Within PBE0-D3(BJ)//ωB97X-D3(BJ), gaseous MoClI (name: chloroiodomolybdenum) (remark: not checked against measurements; probably a little low, as the bonds to iodine come out too short) is found to have an EA (vertical) of 1.95 eV and a VDE of the anion of 2.83 eV.
Within PBE0-D3(BJ)//ωB97X-D3(BJ), gaseous SnI2 (name: tin diiodide) (remark: not checked against measurements; probably a little low, as the bonds to iodine come out too short) is found to have an EA (vertical) of 1.63 eV and a VDE of the anion of 1.90 eV.